Simulation summary

an isolated pair of neutral Xe and Re atoms, lowest electronic state found
functional: scalar-relativistic r2SCAN
energy of the next electron configuration found above the lowest (0.4 Å apart): 0.22 eV
energy of the next electron configuration found above the lowest (0.5 Å apart): 0.12 eV
energy of the next electron configuration found above the lowest (0.7 Å apart): 0.06 eV
energy of the next electron configuration found above the lowest (1.2 Å apart): 0.18 eV
energy of the next electron configuration found above the lowest (1.3 Å apart): 0.25 eV
energy of the next electron configuration found above the lowest (1.4 Å apart): 0.01 eV

isolated neutral Na–Os atom pair, lowest electronic state identified
functional: scalar-relativistic r2SCAN
energy of the next electron configuration found above the lowest (0.35 Å apart): 0.92 eV
energy of the next electron configuration found above the lowest (0.4 Å apart): 0.44 eV
energy of the next electron configuration found above the lowest (0.45 Å apart): 0.19 eV
energy of the next electron configuration found above the lowest (0.5 Å apart): 0.57 eV
energy of the next electron configuration found above the lowest (0.6 Å apart): 0.19 eV
energy of the next electron configuration found above the lowest (0.7 Å apart): 0.35 eV

isolated neutral Ag–Os atom pair, lowest electronic state identified
functional: scalar-relativistic r2SCAN
energy of the next electron configuration found above the lowest (1.8 Å apart): 0.07 eV
energy of the next electron configuration found above the lowest (2 Å apart): 0.11 eV
energy of the next electron configuration found above the lowest (2.2 Å apart): 0.02 eV
energy of the next electron configuration found above the lowest (2.4 Å apart): 0.01 eV

an isolated pair of neutral Ti and In atoms, lowest electronic state found
functional: scalar-relativistic r2SCAN
energy of the next electron configuration found above the lowest (1.4 Å apart): 0.31 eV
energy of the next electron configuration found above the lowest (1.5 Å apart): 0.02 eV
energy of the next electron configuration found above the lowest (1.6 Å apart): 0.02 eV
energy of the next electron configuration found above the lowest (1.8 Å apart): 0.01 eV
energy of the next electron configuration found above the lowest (2 Å apart): 0.36 eV
energy of the next electron configuration found above the lowest (2.2 Å apart): 0.53 eV

an isolated pair of neutral Fe and Au atoms, lowest electronic state found
functional: scalar-relativistic r2SCAN
energy of the next electron configuration found above the lowest (2 Å apart): 0.32 eV
energy of the next electron configuration found above the lowest (2.2 Å apart): 0.28 eV

isolated neutral He–Ba atom pair, lowest electronic state identified
functional: scalar-relativistic r2SCAN
energy of the next electron configuration found above the lowest (0.8 Å apart): 0.21 eV
energy of the next electron configuration found above the lowest (0.9 Å apart): 0.17 eV
energy of the next electron configuration found above the lowest (1 Å apart): 0.10 eV
energy of the next electron configuration found above the lowest (1.1 Å apart): 0.04 eV
energy of the next electron configuration found above the lowest (1.2 Å apart): 0.01 eV
energy of the next electron configuration found above the lowest (1.3 Å apart): 0.06 eV

isolated neutral Ne–Al atom pair, lowest electronic state identified
functional: scalar-relativistic r2SCAN
energy of the next electron configuration found above the lowest (2.8 Å apart): 0.28 eV
energy of the next electron configuration found above the lowest (3 Å apart): 0.18 eV

isolated neutral Rb–La atom pair, lowest electronic state identified
functional: scalar-relativistic r2SCAN
energy of the next electron configuration found above the lowest (1.8 Å apart): 0.05 eV
energy of the next electron configuration found above the lowest (2 Å apart): 0.04 eV
energy of the next electron configuration found above the lowest (2.2 Å apart): 0.12 eV
energy of the next electron configuration found above the lowest (2.4 Å apart): 0.07 eV
energy of the next electron configuration found above the lowest (2.6 Å apart): 0.05 eV
energy of the next electron configuration found above the lowest (2.8 Å apart): 0.07 eV

isolated neutral Ge–I atom pair, lowest electronic state identified
functional: scalar-relativistic r2SCAN
energy of the next electron configuration found above the lowest (0.3 Å apart): 0.18 eV
energy of the next electron configuration found above the lowest (0.35 Å apart): 0.93 eV
energy of the next electron configuration found above the lowest (0.45 Å apart): 0.79 eV
energy of the next electron configuration found above the lowest (0.5 Å apart): 0.93 eV
energy of the next electron configuration found above the lowest (0.6 Å apart): 0.12 eV
energy of the next electron configuration found above the lowest (0.7 Å apart): 0.05 eV

isolated neutral Ag–La atom pair, lowest electronic state identified
functional: scalar-relativistic r2SCAN
energy of the next electron configuration found above the lowest (1.5 Å apart): 0.66 eV
energy of the next electron configuration found above the lowest (1.6 Å apart): 0.48 eV
energy of the next electron configuration found above the lowest (1.8 Å apart): 0.20 eV
energy of the next electron configuration found above the lowest (2 Å apart): 0.03 eV
energy of the next electron configuration found above the lowest (2.2 Å apart): 0.03 eV
energy of the next electron configuration found above the lowest (2.4 Å apart): 0.07 eV

isolated neutral Rb–Hf atom pair, lowest electronic state identified
functional: scalar-relativistic r2SCAN
energy of the next electron configuration found above the lowest (1.5 Å apart): 0.06 eV
energy of the next electron configuration found above the lowest (1.6 Å apart): 0.24 eV
energy of the next electron configuration found above the lowest (1.8 Å apart): 0.44 eV
energy of the next electron configuration found above the lowest (2 Å apart): 0.46 eV
energy of the next electron configuration found above the lowest (2.2 Å apart): 0.43 eV
energy of the next electron configuration found above the lowest (2.4 Å apart): 0.32 eV

isolated neutral Zr–Pb atom pair, lowest electronic state identified
functional: scalar-relativistic r2SCAN
energy of the next electron configuration found above the lowest (2.4 Å apart): 0.02 eV
energy of the next electron configuration found above the lowest (2.6 Å apart): 0.15 eV

isolated neutral Hg–Tl atom pair, lowest electronic state identified
functional: scalar-relativistic r2SCAN
energy of the next electron configuration found above the lowest (2.6 Å apart): 0.61 eV
energy of the next electron configuration found above the lowest (2.8 Å apart): 0.42 eV

an isolated pair of neutral Ni and Rh atoms, lowest electronic state found
functional: scalar-relativistic r2SCAN
energy of the next electron configuration found above the lowest (0.3 Å apart): 0.47 eV
energy of the next electron configuration found above the lowest (0.5 Å apart): 0.99 eV
energy of the next electron configuration found above the lowest (0.6 Å apart): 0.19 eV
energy of the next electron configuration found above the lowest (0.7 Å apart): 0.21 eV
energy of the next electron configuration found above the lowest (0.8 Å apart): 0.25 eV
energy of the next electron configuration found above the lowest (0.9 Å apart): 0.28 eV

isolated neutral Cl–Fe atom pair, lowest electronic state identified
functional: scalar-relativistic r2SCAN
energy of the next electron configuration found above the lowest (1.6 Å apart): 0.65 eV
energy of the next electron configuration found above the lowest (1.8 Å apart): 0.46 eV

an isolated pair of neutral Al and Ca atoms, lowest electronic state found
functional: scalar-relativistic r2SCAN
energy of the next electron configuration found above the lowest (1.4 Å apart): 0.44 eV
energy of the next electron configuration found above the lowest (1.5 Å apart): 0.36 eV
energy of the next electron configuration found above the lowest (1.6 Å apart): 0.22 eV
energy of the next electron configuration found above the lowest (1.8 Å apart): 0.14 eV
energy of the next electron configuration found above the lowest (2 Å apart): 0.57 eV
energy of the next electron configuration found above the lowest (2.4 Å apart): 0.67 eV